DFT results

[SevenNet-0 (machine-learned potential)] intermetallic La₇Tl (Fm3̄m, cubic): longitudinal wave velocity of the polycrystalline aggregate = 2.132 km s⁻¹, polycrystalline transverse sound velocity = 0.681 km s⁻¹, Debye temperature Θ_D from the average sound velocity = 70.68 K
[DFT (PBEsol)] MgCdSi2Sb2P2 (C2): longitudinal wave velocity of the polycrystalline aggregate = 4.752 km s⁻¹, polycrystalline transverse sound velocity = 2.529 km s⁻¹, Debye temperature Θ_D from the average sound velocity = 288.4 K
[PET-MAD-S 1.6 (machine-learned potential)] intermetallic LiVOsSn (F4̄3m, cubic): longitudinal wave velocity of the polycrystalline aggregate = 4.458 km s⁻¹, polycrystalline transverse sound velocity = 1.738 km s⁻¹, Debye temperature Θ_D from the average sound velocity = 238.6 K
[DFT (PBEsol)] AuCsSeTeZn (C2/m, monoclinic): longitudinal wave velocity of the polycrystalline aggregate = 2.195 km s⁻¹, polycrystalline transverse sound velocity = 1.117 km s⁻¹, Debye temperature Θ_D from the average sound velocity = 118.7 K
[DFT (PBEsol)] Sc6In4GaSn (I4/mmm): longitudinal wave velocity of the polycrystalline aggregate = 4.625 km s⁻¹, polycrystalline transverse sound velocity = 2.591 km s⁻¹, Debye temperature Θ_D from the average sound velocity = 311.0 K
[SevenNet-0 (machine-learned potential)] ScMnCo4 (F-43m): longitudinal wave velocity of the polycrystalline aggregate = 5.387 km s⁻¹, polycrystalline transverse sound velocity = 2.466 km s⁻¹, Debye temperature Θ_D from the average sound velocity = 353.0 K
[HSE06 hybrid DFT] Na₂SScSe₃Y (Pm, monoclinic): longitudinal wave velocity of the polycrystalline aggregate = 4.605 km s⁻¹, polycrystalline transverse sound velocity = 2.722 km s⁻¹, Debye temperature Θ_D from the average sound velocity = 312.9 K
[DFT (PBEsol)] Y2Co2Cu (Immm): longitudinal wave velocity of the polycrystalline aggregate = 4.682 km s⁻¹, polycrystalline transverse sound velocity = 2.272 km s⁻¹, Debye temperature Θ_D from the average sound velocity = 295.8 K
[DFT (PBEsol)] S₃SeSi₂ (C2, monoclinic): longitudinal wave velocity of the polycrystalline aggregate = 4.214 km s⁻¹, polycrystalline transverse sound velocity = 2.540 km s⁻¹, Debye temperature Θ_D from the average sound velocity = 295.6 K
[SG4] ZnLa₃O (zinc lanthanum oxide) (Pm3̄m, cubic): longitudinal wave velocity of the polycrystalline aggregate = 4.171 km s⁻¹, polycrystalline transverse sound velocity = 2.337 km s⁻¹, Debye temperature Θ_D from the average sound velocity = 267.8 K
[PET-MAD-S 1.6 (machine-learned potential)] Hf₃InB (hafnium indium boride) (Pm3̄m, cubic): longitudinal wave velocity of the polycrystalline aggregate = 4.341 km s⁻¹, polycrystalline transverse sound velocity = 2.422 km s⁻¹, Debye temperature Θ_D from the average sound velocity = 299.5 K
[PET-OMAD-S (machine-learned potential)] intermetallic Ag₃Ga (Pm3̄m, cubic): longitudinal wave velocity of the polycrystalline aggregate = 3.591 km s⁻¹, polycrystalline transverse sound velocity = 1.487 km s⁻¹, Debye temperature Θ_D from the average sound velocity = 197.4 K
[DFT (PBEsol)] CrNi2Pd (P4/mmm): longitudinal wave velocity of the polycrystalline aggregate = 6.036 km s⁻¹, polycrystalline transverse sound velocity = 3.303 km s⁻¹, Debye temperature Θ_D from the average sound velocity = 480.6 K
[DFT (PBEsol)] AlGa₂NP₂ (Imm2, orthorhombic): longitudinal wave velocity of the polycrystalline aggregate = 6.807 km s⁻¹, polycrystalline transverse sound velocity = 3.853 km s⁻¹, Debye temperature Θ_D from the average sound velocity = 500.1 K
[MACE-MPA-0 (machine-learned potential)] CoNi3S4 (P-43m): longitudinal wave velocity of the polycrystalline aggregate = 4.329 km s⁻¹, polycrystalline transverse sound velocity = 2.289 km s⁻¹, Debye temperature Θ_D from the average sound velocity = 300.0 K
[PET-OMat-S (machine-learned potential)] ZnNiP (F-43m): longitudinal wave velocity of the polycrystalline aggregate = 5.000 km s⁻¹, polycrystalline transverse sound velocity = 2.158 km s⁻¹, Debye temperature Θ_D from the average sound velocity = 301.4 K
[r2SCAN meta-GGA] intermetallic TaRhCo₄ (F4̄3m, cubic) (remark: doubtful): longitudinal wave velocity of the polycrystalline aggregate = 5.434 km s⁻¹, polycrystalline transverse sound velocity = 2.687 km s⁻¹, Debye temperature Θ_D from the average sound velocity = 388.9 K
[PET-MAD-S 1.6 (machine-learned potential)] Cd2Ge (Fm-3m): longitudinal wave velocity of the polycrystalline aggregate = 3.182 km s⁻¹, polycrystalline transverse sound velocity = 1.423 km s⁻¹, Debye temperature Θ_D from the average sound velocity = 167.9 K
[DFT (PBEsol)] Al₂CaSSe₃ (Ccc2, orthorhombic): longitudinal wave velocity of the polycrystalline aggregate = 4.240 km s⁻¹, polycrystalline transverse sound velocity = 2.350 km s⁻¹, Debye temperature Θ_D from the average sound velocity = 271.5 K
[DFT (PBEsol)] Ag₂AlGaS₂Te₂ (P1, triclinic): longitudinal wave velocity of the polycrystalline aggregate = 4.011 km s⁻¹, polycrystalline transverse sound velocity = 1.919 km s⁻¹, Debye temperature Θ_D from the average sound velocity = 219.9 K
[PET-OMAD-S (machine-learned potential)] VIrGe (vanadium iridium germanide) (F4̄3m, cubic): longitudinal wave velocity of the polycrystalline aggregate = 4.946 km s⁻¹, polycrystalline transverse sound velocity = 2.295 km s⁻¹, Debye temperature Θ_D from the average sound velocity = 304.6 K
[r2SCAN meta-GGA] manganese thiochromite (P1̄, triclinic) (remark: doubtful): longitudinal wave velocity of the polycrystalline aggregate = 5.819 km s⁻¹, polycrystalline transverse sound velocity = 3.366 km s⁻¹, Debye temperature Θ_D from the average sound velocity = 428.4 K
[PET-OMAD-S (machine-learned potential)] LuZr₃N₄ (lutetium zirconium nitride) (Pm3̄m, cubic): longitudinal wave velocity of the polycrystalline aggregate = 6.934 km s⁻¹, polycrystalline transverse sound velocity = 4.133 km s⁻¹, Debye temperature Θ_D from the average sound velocity = 595.9 K
[DFT (PBEsol)] Ge₄HfNi₄Ti₂Zr (Pm, monoclinic): longitudinal wave velocity of the polycrystalline aggregate = 5.871 km s⁻¹, polycrystalline transverse sound velocity = 3.330 km s⁻¹, Debye temperature Θ_D from the average sound velocity = 442.4 K